DFT results

r²SCAN predicts that La2Au4GaAl3 [P-4m2, tetragonal] has a La 5d electron count per atom (filled states) of 2.2, a DOS-weighted average of E − E_F over occupied La 5d states of -2.31 eV, a La 4f electron count per atom (filled states) of 0.1, a DOS-weighted average of E − E_F over occupied La 4f states of -1.97 eV, an Au 5d electron count per atom (filled states) of 9.5 and a DOS-weighted average of E − E_F over occupied Au 5d states of -5.33 eV. r2SCAN+rVV10 predicts that KGd2CuSe4 [Cmcm, orthorhombic] has a K 3p electron count per atom (filled states) of 6.0, a centre of gravity of the occupied K 3p states with respect to the top of the valence band of -13.69 eV, a Gd 5d electron count per atom (filled states) of 1.9, a Gd 4f electron count per atom (filled states) of 7.1, a centre of gravity of the occupied Gd 4f states with respect to the top of the valence band of -5.12 eV and a Cu 3d electron count per atom (filled states) of 9.7. r²SCAN gives Ca3GaN3 [P63/m, hexagonal] a Ga 4s electron count per atom (filled states) of 0.9, a centre of gravity of the occupied Ga 4s states with respect to the top of the valence band of -7.25 eV, a Ga 4p electron count per atom (filled states) of 1.5, a centre of gravity of the occupied Ga 4p states with respect to the top of the valence band of -3.57 eV, a N 2p electron count per atom (filled states) of 4.6 and a centre of gravity of the occupied N 2p states with respect to the top of the valence band of -1.27 eV. r²SCAN predicts that AgZrF5 [Immm] has an Ag 4d electron count per atom (filled states) of 9.9, a centre of gravity of the occupied Ag 4d states with respect to the top of the valence band of -0.81 eV, a Zr 4d electron count per atom (filled states) of 1.5, a centre of gravity of the occupied Zr 4d states with respect to the top of the valence band of -5.47 eV, a F 2p electron count per atom (filled states) of 5.6 and a centre of gravity of the occupied F 2p states with respect to the top of the valence band of -4.50 eV. r²SCAN predicts that La4Co4Ga [C2/m, monoclinic] has a Ga 4s electron count per atom (filled states) of 1.2, a DOS-weighted average of E − E_F over occupied Ga 4s states of -6.71 eV, a Ga 4p electron count per atom (filled states) of 2.3 and a DOS-weighted average of E − E_F over occupied Ga 4p states of -2.31 eV. r2SCAN+rVV10 gives C10H12Se4 [P21/c, monoclinic] a C 2p electron count per atom (filled states) of 3.2, a H 1s electron count per atom (filled states) of 0.7, a centre of gravity of the occupied H 1s states with respect to the top of the valence band of -5.91 eV, a Se 4p electron count per atom (filled states) of 4.0 and a centre of gravity of the occupied Se 4p states with respect to the top of the valence band of -3.29 eV. r²SCAN predicts that CsCoHfS3 [P21/m, monoclinic] has a Cs 5p electron count per atom (filled states) of 6.0, a centre of gravity of the occupied Cs 5p states with respect to the top of the valence band of -9.40 eV, a Co 3d electron count per atom (filled states) of 7.7, a centre of gravity of the occupied Co 3d states with respect to the top of the valence band of -2.19 eV, a Hf 5d electron count per atom (filled states) of 2.7 and a S 3p electron count per atom (filled states) of 4.8. r²SCAN gives Cs2Pb3 [C2/c, monoclinic] a Cs 5p electron count per atom (filled states) of 5.9, a centre of gravity of the occupied Cs 5p states with respect to the top of the valence band of -10.37 eV, a Pb 6s electron count per atom (filled states) of 1.7, a centre of gravity of the occupied Pb 6s states with respect to the top of the valence band of -8.24 eV, a Pb 6p electron count per atom (filled states) of 2.7 and a centre of gravity of the occupied Pb 6p states with respect to the top of the valence band of -1.83 eV. r²SCAN gives RbLaCr2O8 [P4/nnc, tetragonal] a Rb 4p electron count per atom (filled states) of 6.0, a centre of gravity of the occupied Rb 4p states with respect to the top of the valence band of -8.59 eV, a La 5d electron count per atom (filled states) of 1.0, a centre of gravity of the occupied La 5d states with respect to the top of the valence band of -2.97 eV, a La 4f electron count per atom (filled states) of 0.2 and a centre of gravity of the occupied La 4f states with respect to the top of the valence band of -1.86 eV. r²SCAN gives BiGaTeO6 [P312, trigonal] an O 2p electron count per atom (filled states) of 5.0 and a centre of gravity of the occupied O 2p states with respect to the top of the valence band of -3.15 eV. r2SCAN+rVV10 predicts that Sr5GeBi2 [Pnma, orthorhombic] has a Ge 4s electron count per atom (filled states) of 1.7, a centre of gravity of the occupied Ge 4s states with respect to the top of the valence band of -6.98 eV, a Ge 4p electron count per atom (filled states) of 4.4, a centre of gravity of the occupied Ge 4p states with respect to the top of the valence band of -0.57 eV, a Bi 6s electron count per atom (filled states) of 1.8 and a centre of gravity of the occupied Bi 6s states with respect to the top of the valence band of -9.88 eV. r²SCAN gives BaCoGe2 [Cmcm, orthorhombic] a Ge 4p electron count per atom (filled states) of 3.2 and a DOS-weighted average of E − E_F over occupied Ge 4p states of -2.39 eV. r²SCAN predicts that Sc2OSe2 [C2/m] has a Sc 3d electron count per atom (filled states) of 1.4, a centre of gravity of the occupied Sc 3d states with respect to the top of the valence band of -2.97 eV, an O 2p electron count per atom (filled states) of 4.9, a centre of gravity of the occupied O 2p states with respect to the top of the valence band of -3.96 eV, a Se 4p electron count per atom (filled states) of 4.8 and a centre of gravity of the occupied Se 4p states with respect to the top of the valence band of -2.16 eV. r²SCAN gives Y3MnInS7 [P63, hexagonal] an Y 4d electron count per atom (filled states) of 1.7, a Mn 3d electron count per atom (filled states) of 5.3, a centre of gravity of the occupied Mn 3d states with respect to the top of the valence band of -2.67 eV, an In 5s electron count per atom (filled states) of 0.9, a centre of gravity of the occupied In 5s states with respect to the top of the valence band of -6.89 eV and an In 5p electron count per atom (filled states) of 1.6. r²SCAN gives Sc4IrAu2Zn [R-3m] a Zn 3d electron count per atom (filled states) of 9.9 and a DOS-weighted average of E − E_F over occupied Zn 3d states of -7.34 eV. r²SCAN predicts that Ca2LaNi4Al2 [C2/m, monoclinic] has a La 5d electron count per atom (filled states) of 2.3, a DOS-weighted average of E − E_F over occupied La 5d states of -2.41 eV, a La 4f electron count per atom (filled states) of 0.2, a DOS-weighted average of E − E_F over occupied La 4f states of -1.69 eV, a Ni 3d electron count per atom (filled states) of 9.0 and a DOS-weighted average of E − E_F over occupied Ni 3d states of -1.76 eV.